At the binary-encounter-Bethe (BEB) theory on Hartree-Fock orbitals with an ωB97M-V threshold level, gaseous S(NEtMe)2 (name: bis(ethylmethylamido)sulfur) (remark: not checked against measurements) shows a total electron-impact ionization cross section at 10 eV of 0.467 Å², a total electron-impact ionization cross section at 12 eV of 1.33 Å², a total electron-impact ionization cross section at 15 eV of 3.18 Å², a total electron-impact ionization cross section at 20 eV of 8.11 Å², a total electron-impact ionization cross section at 30 eV of 15.8 Å² and a total electron-impact ionization cross section at 50 eV of 22.3 Å². At the binary-encounter-Bethe (BEB) theory on G0W0 levels//ωB97X-D3(BJ) level, gaseous SnH(vinyl) (name: hydrido(vinyl)tin) (remark: not checked against measurements) shows a total electron-impact ionization cross section at 10 eV of 0.439 Å², a total electron-impact ionization cross section at 12 eV of 1.47 Å², a total electron-impact ionization cross section at 15 eV of 3.06 Å², a total electron-impact ionization cross section at 20 eV of 5.58 Å², a total electron-impact ionization cross section at 30 eV of 8.64 Å² and a total electron-impact ionization cross section at 50 eV of 10.5 Å². At the binary-encounter-Bethe (BEB) theory on G0W0 levels//ωB97X-D3(BJ) level, gaseous CH2BrI (name: bromoiodomethane) (remark: not checked against measurements) shows a total electron-impact ionization cross section at 10 eV of 0.0322 Å², a total electron-impact ionization cross section at 12 eV of 1.16 Å², a total electron-impact ionization cross section at 15 eV of 3.22 Å², a total electron-impact ionization cross section at 20 eV of 6.31 Å², a total electron-impact ionization cross section at 30 eV of 10.1 Å² and a total electron-impact ionization cross section at 50 eV of 12.4 Å².